First-principles data

According to ωB97X-D3(BJ), gaseous MoCl5(thf)⁺ (singlet, cation of: pentachloro(tetrahydrofuran)molybdenum) has a shortest Mo-Cl distance (center to ligand) of 2.168 Å, a longest Mo-Cl distance (center to ligand) of 2.239 Å, a Mo-O distance of 2.179 Å, a smallest Cl-Mo-Cl angle of 89 degrees, a largest Cl-Mo-Cl angle of 167 degrees and a smallest Cl-Mo-O angle of 84 degrees.